Co (P6<sub>3</sub>/mmc), Nb_Co at a basal <a>-type edge dislocation, Burgers vector 1/3⟨11-20⟩, line along ⟨1-100⟩, glide plane (0001), one defect per 8.7 Å of line | RPBE | Nb nearest-neighbour distance in bulk 2.58 angstrom | q_Löwdin(Nb), bulk -0.14 e | Hirshfeld moment on the Nb atom in the bulk crystal 0.60 μB
Si (Fd-3m), Nb dopant replacing Si at the Frank partial bounding an intrinsic stacking fault, Burgers vector 1/3⟨111⟩, line along ⟨110⟩, fault plane (111), core structure: 5/7 ring, with every atom fourfold, one defect per 15.4 Å of line | r2SCAN | distance between niobium and its closest atom in the bulk, charge 0 2.51 angstrom | Löwdin atomic charge on Nb in the bulk (q = 0) 0.60 e | Hirshfeld μ(Nb), bulk site, charge state 0 0.73 μB | V<sub>rel</sub> in bulk (charge state 0) 10.0 Å^3